Simulation summary

HfZrO3 (C2/m) by MS-PBEl (remark: doubtful: it includes the strain energy of another functional's geometry) => E_form -2.84 eV atom⁻¹
Ag3AuAl2 (Amm2) by DFT (PBEsol) => E_form -0.19 eV atom⁻¹
SrRuFeGe2 (I-4m2) by rMS-RPBEl (remark: doubtful: it includes the strain energy of another functional's geometry) => E_form -0.35 eV atom⁻¹
K2TaNbO6 (Fm-3m) by HSE06 hybrid DFT => E_form -2.70 eV atom⁻¹
Au4In5Sn3 (I-42m) by r2SCAN meta-GGA => E_form -0.23 eV atom⁻¹
La3Pd2CuIn3 (P-62m) by HSE06 hybrid DFT (remark: doubtful: it includes the strain energy of another functional's geometry) => E_form -0.83 eV atom⁻¹
ordered Sr0.25Ca0.75O3 (C2) by MACE-MPA-0 (machine-learned potential) => E_form -1.60 eV atom⁻¹
NbV4Fe5 (P4/mmm) by r2SCAN meta-GGA (remark: doubtful) => E_form -0.03 eV atom⁻¹
Nb2IrS6 (C2/m), two-dimensional (2D) nanosheet, 1 layer by r2SCAN+D3(BJ) => E_form -0.92 eV atom⁻¹
SnTe3 (P4/nmm) by PET-OMAD-S (machine-learned potential) => E_form -0.12 eV atom⁻¹
Ca2LaIr (Pnma) by vdW-DF-cx => E_form -0.34 eV atom⁻¹
ScCuSeS (Cm) by DFT (PBEsol) => E_form -1.23 eV atom⁻¹
SrLaAgSe3 (P21/m) by HSE06 hybrid DFT => E_form -1.74 eV atom⁻¹
Li2PdI6 (P-31m) by PET-OMAD-S+D3(BJ) (machine-learned potential) => E_form -0.94 eV atom⁻¹
Ir8Mg5CdSi2 (Amm2) by HSE06 hybrid DFT => E_form -0.52 eV atom⁻¹
TaMoS4 (Pc) by rVV10 => E_form -1.06 eV atom⁻¹
Cr8Sn (I4/mmm) by DFT (PBEsol) => E_form 0.14 eV atom⁻¹
Rb2HgO2 (I4/mmm) by DFT (PBEsol) => E_form -1.08 eV atom⁻¹
Sc2ZrPd (P4/mmm) by r2SCAN meta-GGA => E_form -0.46 eV atom⁻¹
ordered Mg0.5Zn0.5O (P-4m2) by r2SCAN+D3(BJ)-ATM => E_form -2.25 eV atom⁻¹
Li3CeBi2 (P-3m1) by r2SCAN meta-GGA => E_form -0.85 eV atom⁻¹
Sr3CoC3P2N (Pm) by r2SCAN meta-GGA => E_form -0.46 eV atom⁻¹
Ir2Rh (P4/mmm) by MACE-MPA-0 (machine-learned potential) => E_form -0.01 eV atom⁻¹
Nb3S4 (P63/m) by rMS-RPBEl (remark: doubtful: it includes the strain energy of another functional's geometry) => E_form -1.06 eV atom⁻¹